Computed values

ordered Hg$_{0.25}$Zn$_{0.75}$S [Pmn2$_{1}$, orthorhombic] by r²SCAN+rVV10 => D$_{calc}$ 5.26 g/cc, decomposition energy (negative if stable) 18 meV per atom, E$_{coh}$ 3.04 eV atom⁻¹
Sn$_{2}$Hg$_{3}$Sr$_{3}$ [Cmcm, orthorhombic], compare: mixture by RPBE => volume calculated with the RPBE functional 32.64 Å³/atom, energy of formation E$_{f}$ at the RPBE level -0.407 eV atom⁻¹
wolframite-type ScTaO4 [P2/c], ion: H, by: interstitial, directions: 1 by a search for hops corrected in HSE06 (with a learned potential, which alone relaxed some or all structures) => HSE06 migration barrier of interstitial H along the lowest-energy path 0.85 eV
Rh$_{6}$CaGeSb$_{3}$ [P$\bar{6}$m2, hexagonal] by r²SCAN => V/N 17 Å³/atom
Sm2FeIr3 [R-3m] by r²SCAN => D$_{calc}$ 14.37 g/cc, decomposition energy (negative if stable) -38 meV per atom, density of states at the Fermi energy 0.50 per eV per atom
calcite-type gallium orthoborate, (01$\bar{1}$8) surface plane by r²SCAN+rVV10 => E$_{surf}$ 1.4 J/m^2
Bi$_{2}$Sn$_{3}$Sb$_{6}$ [R$\bar{3}$m, rhombohedral] by r²SCAN+rVV10 => D$_{calc}$ 7.40 g/cc, decomposition energy (negative if stable) 22 meV per atom, E$_{coh}$ 2.92 eV atom⁻¹, density of states at the Fermi energy 0.20 per eV per atom
SnAg$_{4}$ [I4/m, tetragonal] by r²SCAN+rVV10 => formation energy 0.0 eV atom⁻¹
Sn$_{2}$Zr$_{4}$CN [Pmma, orthorhombic], (001) surface plane by r²SCAN => E$_{surf}$ 1.5 J/m^2
D022 niobium trialuminide by r²SCAN, from the Fermi surface => average unscreened plasma frequency 1.62 eV
FeAl2O4 [Fd-3m], (100) surface by r²SCAN => E$_{surf}$ 1.4 J/m^2
3R β-CuSCN [R3m] by r²SCAN => formation energy 0.1 eV atom⁻¹
Ga$_{7}$Pd$_{4}$La$_{3}$ [C2/m, monoclinic], (112) surface plane by r²SCAN => work function Φ 3.6 eV
Ga$_{2}$Sc$_{5}$Sb [I4/mcm, tetragonal] by r²SCAN => K$_{0}$ 78 GPa
RhMnGe [Ima2, orthorhombic] by r²SCAN => K$_{0}$ 155 GPa
RhB$_{26}$N$_{27}$ [Cm, monoclinic] by HSE => calculated energy band gap 3.3 eV